formula  system  method  result
gaseous Ta(vinyl)F4  name: tetrafluoro(vinyl)tantalum  ωB97X-D3(BJ)  Ta-C distance (center to ligand) 2.118 Å; shortest Ta-F distance (center to ligand) 1.861 Å; longest Ta-F distance (center to ligand) 1.885 Å; smallest C-Ta-F angle 88 degrees; largest C-Ta-F angle 116 degrees; smallest F-Ta-F angle 91 degrees
gaseous Ta(CH2Ph)Cl4  name: (benzyl)tetrachlorotantalum  ωB97X-D3(BJ)  Ta-C distance (center to ligand) 2.165 Å; shortest Ta-Cl distance (center to ligand) 2.285 Å; longest Ta-Cl distance (center to ligand) 2.325 Å; smallest C-Ta-Cl angle 87 degrees; largest C-Ta-Cl angle 123 degrees; smallest Cl-Ta-Cl angle 88 degrees
gaseous Ta(CH3)3Cl2  -  PBE0-D3(BJ)  Ta-C distance (centre to ligand) 2.135 Å; Ta-Cl distance (centre to ligand) 2.318 Å; intrinsic atomic orbital charge on the central Ta 1.48 e; Bader charge on the central Ta 2.44 e
gaseous Ta(tBu)F4  name: (tert-butyl)tetrafluorotantalum  ωB97X-D3(BJ)  Ta-C distance (center to ligand) 2.130 Å; shortest Ta-F distance (center to ligand) 1.870 Å; longest Ta-F distance (center to ligand) 1.887 Å; smallest C-Ta-F angle 92 degrees; largest C-Ta-F angle 111 degrees; smallest F-Ta-F angle 88 degrees
homogeneous gas reaction in which Ta(CH$_3$)$_3$Cl$_2$ and Al(CH$_3$)$_3$ swap ligands to yield Ta(CH$_3$)$_4$Cl and Al(CH$_3$)$_2$Cl  -  ωB97X-D3(BJ)  Ta-C distance (new bond in the first product) 2.15 Å; Ta-C Mayer bond order (new bond in the first product) 1.10; Hirshfeld charge on the Ta in the first product 0.72 e; Al-Cl distance (new bond in the second product) 2.11 Å; Al-Cl Mayer bond order (new bond in the second product) 1.14; Hirshfeld charge on the Al in the second product 0.58 e